(01-12) rhombohedral PdAg2O3 surface (R32) by r²SCAN (remark: perhaps lowered by a distortion) -> surface energy γ 0.88 J m⁻²
(210) orthorhombic InK5S4 surface (Pbca) by r²SCAN+rVV10 -> surface energy γ 0.35 J m⁻²
(101) rutile-type OsO2 surface by r²SCAN -> surface energy γ 1.67 J m⁻²
(11-23) rhombohedral ZnPt4Si3 surface (R3) by GGA-PBEsol -> surface energy γ 1.14 J m⁻²